[r2SCAN] antiperovskite Sc3InN: energy of the cheapest swap of two unlike atoms = 5.57 eV
[r²SCAN+rVV10] layered perovskite K2MgF4: density = 2.93 g/cm³, energy above competing phases = -1 meV/atom, cohesive energy = 4.47 eV/atom; vs measured: density 2.88 g/cm³ (pycnometry)
[r²SCAN+rVV10] ThCl2 (P63/mmc): shear modulus = 18 GPa, Young's modulus = 45 GPa
[r2SCAN] Al4 Ba1 (No. 139), (101) slab: work function = 2.4 eV